Simulation summary

crystal & system & method & remark & result \\
\hline
amorphous In-Ga-Zn oxide (In:Ga:Zn = 1:1:4) & Zn atom (with a share of the trapped electrons; neighbours O at 1.91, 1.92, 1.97 and 2.17 Å; nearest metal Zn at 2.74 Å; 2.82 Å from the defect) at an O vacancy (charge 0; the missing O was bonded to 4 Zn; nearest metals Zn at 1.5 Å, Zn at 1.8 Å, Zn at 1.9 Å, Zn at 2.8 Å and Zn at 3.3 Å) & LAK ΔSCF on r2SCAN geometries & not checked against measurements; a learned potential made the glass & core-level Zn 2p binding-energy shift (relative to its element's mean in the defect-free film) 0.18 eV \\
amorphous In-Zn oxide (In:Zn = 1:5) & Zn atom (neighbours O at 1.89, 1.96 and 2.00 Å; H at 1.71 Å; nearest metal Zn at 2.77 Å; 1.71 Å from the defect) at an O vacancy holding one H (charge +1; as H on metal; the missing O was bonded to 1 In and 3 Zn; nearest metals Zn at 1.9 Å, Zn at 2.0 Å, In at 2.4 Å, Zn at 2.8 Å and Zn at 3.1 Å) & LAK ΔSCF on r2SCAN geometries & not checked against measurements; a learned potential made the glass; without the cell's charged background, about 0.2 eV higher per unit of positive charge & core-level Zn 2p binding-energy shift (relative to its element's mean in the defect-free film) 0.28 eV \\
a-InZnO (In:Zn = 1:3) & Zn atom (neighbours O at 1.93, 1.95 and 2.00 Å; H at 1.69 Å; nearest metal Zn at 2.85 Å; 1.69 Å from the defect) at an O vacancy holding one H (charge +1; as H on metal; the missing O was bonded to 2 In and 2 Zn; nearest metals Zn at 1.8 Å, In at 2.2 Å, In at 2.4 Å, Zn at 2.6 Å and Zn at 3.0 Å) & r2SCAN ΔSCF & not checked against measurements; a learned potential made the glass; without the cell's charged background, about 0.2 eV higher per unit of positive charge & core-level Zn 2p binding-energy shift (relative to its element's mean in the defect-free film) 0.29 eV \\
wurtzite ZnO & $\mathrm{V_{Zn}}$-$\mathrm{S_{O}}$ complex, charge -2, atom: Zn with 3 O at 1.98 to 1.99 Å and 1 S at 2.24 Å, 2.2 Å from the defect & HSE06 ΔSCF on r2SCAN geometries & such values missed their lab check, which had only other elements & core-level Zn 2p binding-energy shift (relative to the perfect crystal) -0.73 eV \\
InGaZnO$_4$ in the amorphous state & Zn atom (with a share of the trapped electrons; neighbours O at 1.85, 1.88 and 1.95 Å; nearest metal In at 2.89 Å; 3.29 Å from the defect) at an O vacancy (charge 0; the missing O was bonded to 2 Ga and 1 Zn; nearest metals In at 2.1 Å, Zn at 2.1 Å, Ga at 2.2 Å, Ga at 2.9 Å and In at 3.2 Å) & HSE06 ΔSCF on r2SCAN geometries & not checked against measurements; a learned potential made the glass & core-level Zn 2p binding-energy shift (relative to its element's mean in the defect-free film) 0.40 eV \\
amorphous Ga-Zn oxide (Ga:Zn = 1:5) & Zn atom (with a share of the trapped electrons; neighbours O at 1.94 and 2.00 Å; nearest metal Zn at 2.43 Å; 2.22 Å from the defect) at an O vacancy holding one H (charge -1; as H on metal; the missing O was bonded to 4 Zn; nearest metals Zn at 1.7 Å, Zn at 2.1 Å, Zn at 2.2 Å, Zn at 2.7 Å and Ga at 3.1 Å) & HSE06 ΔSCF on r2SCAN geometries & not checked against measurements; a learned potential made the glass; it may ionize in a larger cell; metals trap two of the electrons, and in HSE06 such forms are almost never as stable as charge +1; without the cell's charged background, about 0.2 eV higher per unit of positive charge & core-level Zn 2p binding-energy shift (relative to its element's mean in the defect-free film) -0.70 eV \\
amorphous In-Ga-Zn-O (In:Ga:Zn = 2:1:2) & Zn atom (with a share of the trapped electrons; neighbours O at 1.97, 1.99 and 2.43 Å; nearest metal Zn at 2.42 Å; 3.52 Å from the defect) at interstitial H (charge -1; as a hydroxyl; nearest metals Zn at 2.6 Å, In at 2.7 Å, In at 2.7 Å, In at 2.8 Å and Zn at 3.0 Å) & HSE06 ΔSCF on r2SCAN geometries & not checked against measurements; a learned potential made the glass; metals trap two of the electrons, and in HSE06 such forms are almost never as stable as charge +1; includes a lasting rearrangement of the glass; without the cell's charged background, about 0.2 eV higher per unit of positive charge & core-level Zn 2p binding-energy shift (relative to its element's mean in the defect-free film) 0.23 eV \\
amorphous In-Ga-Zn-O (In:Ga:Zn = 1:1:2) & Zn atom (neighbours O at 1.92, 1.97, 1.98 and 2.06 Å; nearest metal Zn at 2.86 Å), quenched structure 3, no defects & r2SCAN ΔSCF & not checked against measurements; a learned potential made the glass & core-level Zn 2p binding-energy shift (relative to its element's mean in the defect-free film) -0.25 eV \\
amorphous In-Ga-Zn oxide (In:Ga:Zn = 3:1:2) & Zn atom (neighbours O at 1.89, 1.98 and 2.01 Å; H at 1.72 Å; nearest metal Ga at 3.12 Å; 1.72 Å from the defect) at an O vacancy holding two H (charge 0; as two H on metals; the missing O was bonded to 1 In, 1 Ga and 2 Zn; nearest metals Zn at 1.9 Å, Ga at 1.9 Å, Zn at 2.2 Å, In at 2.8 Å and Ga at 3.4 Å) & LAK ΔSCF on r2SCAN geometries & not checked against measurements; a learned potential made the glass & core-level Zn 2p binding-energy shift (relative to its element's mean in the defect-free film) -0.10 eV \\
amorphous In-Ga-Zn oxide (In:Ga:Zn = 3:1:1) & Zn atom (neighbours O at 1.88, 1.94, 1.96 and 2.02 Å; nearest metal Ga at 2.90 Å), defect-free, quenched sample 3 & HSE06 ΔSCF on r2SCAN geometries & not checked against measurements; a learned potential made the glass & core-level Zn 2p binding-energy shift (relative to its element's mean in the defect-free film) 0.08 eV \\
amorphous In-Ga-Zn oxide (In:Ga:Zn = 5:1:6) & Zn atom (with a share of the trapped electrons; neighbours O at 1.98, 1.98 and 1.99 Å; nearest metal In at 2.61 Å; 4.49 Å from the defect) at an O vacancy holding one H (charge -1; as H on metal; the missing O was bonded to 1 In, 1 Ga and 1 Zn; nearest metals Ga at 1.6 Å, In at 2.2 Å, Zn at 2.9 Å, In at 3.3 Å and In at 3.5 Å) & r2SCAN ΔSCF & not checked against measurements; a learned potential made the glass; it may ionize in a larger cell; metals trap two of the electrons, and in HSE06 such forms are almost never as stable as charge +1; without the cell's charged background, about 0.2 eV higher per unit of positive charge & core-level Zn 2p binding-energy shift (relative to its element's mean in the defect-free film) -0.50 eV \\
amorphous In-Ga-Zn oxide (In:Ga:Zn = 5:1:3) & Zn atom (neighbours O at 1.83, 1.84 and 2.04 Å; nearest metal In at 2.90 Å; 2.4 Å from the defect) at an O vacancy (charge +2; the missing O was bonded to 1 Ga and 2 Zn; nearest metals Zn at 2.4 Å, Zn at 2.5 Å, Ga at 2.7 Å, In at 2.9 Å and Ga at 3.4 Å) & r2SCAN ΔSCF & not checked against measurements; a learned potential made the glass; without the cell's charged background, about 0.2 eV higher per unit of positive charge & core-level Zn 2p binding-energy shift (relative to its element's mean in the defect-free film) 0.88 eV \\